| crystal | space group | theory | remark | energy relative to the F-43m ordering [meV atom⁻¹] |
|---|---|---|---|---|
| Sc6AlGaO | P4/nmm, #129 | optB88-vdW | doubtful: it includes the strain energy of another functional's geometry | -0.160 |